DFT results

r2SCAN gives Cu2PdSnS4 in I-42m a ⟨q_Bader⟩(Cu) of 0.59 e, a ⟨q_Bader⟩(Pd) of 0.28 e, a ⟨q_Bader⟩(Sn) of 1.46 e and a ⟨q_Bader⟩(S) of -0.73 e.
r2SCAN gives Ga2AuCu6 in Immm, No. 71 a ⟨q_Bader⟩(Cu) of 0.00 e, a ⟨q_Bader⟩(Au) of -0.60 e and a ⟨q_Bader⟩(Ga) of 0.29 e.
r2SCAN+rVV10 gives C12OBr10 in P-1, No. 2 a ⟨q_Bader⟩(C) of 0.09 e, a ⟨q_Bader⟩(O) of -1.19 e and a ⟨q_Bader⟩(Br) of 0.00 e.
r2SCAN+U predicts that MgNiAs2O7 in P21/c has a ⟨q_Bader⟩(Mg) of 1.78 e, a ⟨q_Bader⟩(Ni) of 1.42 e, a ⟨q_Bader⟩(As) of 2.88 e and a ⟨q_Bader⟩(O) of -1.28 e.
r2SCAN gives Ir3FeSc4 in I4/mmm, No. 139 a ⟨q_Bader⟩(Sc) of 1.58 e, a ⟨q_Bader⟩(Fe) of -0.62 e and a ⟨q_Bader⟩(Ir) of -1.90 e.
r2SCAN gives Pd3Ge in Immm, No. 71 a ⟨q_Bader⟩(Pd) of -0.19 e and a ⟨q_Bader⟩(Ge) of 0.57 e.
r2SCAN+rVV10 gives BaTeF in C2/m, No. 12 a ⟨q_Bader⟩(Ba) of 1.56 e, a ⟨q_Bader⟩(Te) of -0.70 e and a ⟨q_Bader⟩(F) of -0.87 e.
r2SCAN+rVV10 gives InCu2Bi2O4Se2 in I4/mmm, No. 139 a ⟨q_Bader⟩(Bi) of 1.81 e, a ⟨q_Bader⟩(Cu) of 0.42 e, a ⟨q_Bader⟩(In) of 2.02 e, a ⟨q_Bader⟩(O) of -1.25 e and a ⟨q_Bader⟩(Se) of -0.74 e.
r2SCAN predicts that Sn2MnS4 in Imma, No. 74 has a ⟨q_Bader⟩(Mn) of 1.29 e, a ⟨q_Bader⟩(Sn) of 1.29 e and a ⟨q_Bader⟩(S) of -0.97 e.
r2SCAN predicts that Ga2Au4Zr in R-3m, No. 166 has a ⟨q_Bader⟩(Zr) of 1.81 e, a ⟨q_Bader⟩(Au) of -0.74 e and a ⟨q_Bader⟩(Ga) of 0.58 e.
r2SCAN gives Pd4ZrHf2Sb4 in I-42m, No. 121 a ⟨q_Bader⟩(Hf) of 1.75 e, a ⟨q_Bader⟩(Zr) of 1.70 e, a ⟨q_Bader⟩(Pd) of -1.03 e and a ⟨q_Bader⟩(Sb) of -0.27 e.
r2SCAN predicts that CoCaAs2 in P4/nmm, No. 129 has a ⟨q_Bader⟩(Ca) of 1.40 e, a ⟨q_Bader⟩(Co) of 0.06 e and a ⟨q_Bader⟩(As) of -0.73 e.